Calculated properties

Ru9Ir [P-6m2] was studied in DFT-PBEsol, where its compression modulus equals 352 GPa. Bi2AcLi3 [No. 164] was studied in PET-MAD-S 1.6 (machine-learned potential), where its compression modulus equals 31 GPa.